Simulation summary

Task: estimate the DFT-r2SCAN result for Ga₂PdPt₂ (R3̄m, No. 166).
Answer: formation energy -0.61 eV/atom

Task: estimate the DFT-r2SCAN result for Co₂CuLa₄ (Cmcm, No. 63).
Answer: electrons per atom (filled shells, Cu 3d) 9.7 and band centre from the Fermi level (filled shells, Cu 3d) -3.13 eV

Task: estimate the DFT-r2SCAN result for Ga₄PdPt₃ (R3, No. 146).
Answer: formation energy -0.68 eV/atom

Task: estimate the DFT-r2SCAN result for the 99Ru Mössbauer spectrum of CrRuPt2 (P4/mmm).
Answer: isomer shift against Ru metal (Ru) -0.25 mm/s, quadrupole coupling (Ru) -0.10 mm/s, field gradient Vzz (Ru) -1.30 ×10²¹ V/m² and field gradient's asymmetry (Ru) 0.00

Task: estimate the DFT-r2SCAN result for Ag₅La₄Y (P4/mmm, No. 123).
Answer: field gradient Vzz (Y) 3.34 ×10²¹ V/m² and field gradient's asymmetry (Y) 0.00

Q: What does r²SCAN + SOC give for GaO₆SbZr (P4₂nm, No. 102)?
A: The valence spin splitting is 0.00 meV and the conduction spin splitting is 0.00 meV.

Task: estimate the DFT-r2SCAN result for VFeNi6 (P4/mmm).
Answer: volume 10.8 Å³/atom

Task: estimate the r²SCAN+U result for Co2(SO4)3 (R-3c).
Answer: electron effective mass 9.40 m_e

Task: estimate the r²SCAN+U result for Br₆NaPuSc (P3̄1c, No. 163).
Answer: sizes of spin moments (with spin-orbit coupling, Sc) 0.31 μB, sizes of spin moments (with spin-orbit coupling, Pu) 5.09 μB and net spin moment (with spin-orbit coupling) 5.86 μB per formula unit

Q: What does DFT-r2SCAN give for BaPd2Si (R-3m)?
A: The reflectance (450 nm) is 44 %, the reflectance (550 nm) is 48 %, the reflectance (633 nm) is 53 % and the reflectance (650 nm) is 55 %.

Task: estimate the DFT-r2SCAN result for AgAlPdZr (F4̄3m, No. 216).
Answer: volume 17.2 Å³/atom

Q: What does DFT-r2SCAN give for Rh₄YZn₃ (P4/mmm, No. 123)?
A: The volume is 14.8 Å³/atom.

Task: estimate the r²SCAN+rVV10 result for Mo2Te3Se (P-6m2).
Answer: electron density of states mass 1.2 m_e, effective density of conduction states at 300 K 3.3e+19 per cm³, distance to the next conduction band 0.89 eV, hole mass 1.2 m_e, hole density of states mass 1.9 m_e and effective density of valence states at 300 K 6.4e+19 per cm³

Q: What does r²SCAN+rVV10 shifted to the HSE06 gap give for CdCl₆PmTl (P3̄1c, No. 163) (remark: 4f levels left out)?
A: The onset of direct absorption at 1 per μm is 4.97 eV, the calculated onset above band gap is 0.39 eV, the onset of direct absorption at 10 per μm is 5.54 eV, the direct absorption at 589 nm is 0.00 per μm and the efficiency of an ideal solar cell 0.5 μm thick by direct absorption is 0.0 %.

Task: estimate the DFT-HSE06 result for Br₄Cs₁₀O₃ (I4/mmm, No. 139).
Answer: calculated least direct gap 1.72 eV and calculated band gap with spin-orbit coupling 1.72 eV

Task: estimate the r²SCAN+rVV10 result for LiMgRbSe₂ (C2/m, No. 12).
Answer: electron effective mass 0.29 m_e